DFT results

With harmonic transition-state theory on RPBE//rev-vdW-DF2, we obtain for the reaction Al(C2H5)2* + ZrBr4* → Al(C2H5)2Br* + ZrBr3* on Al-terminated D023-ZrAl3(110) (remark: a reactant or product has no intact minimum) a 300 °C reverse rate constant per site at unit coverages, log10(k/s⁻¹) of 10.9.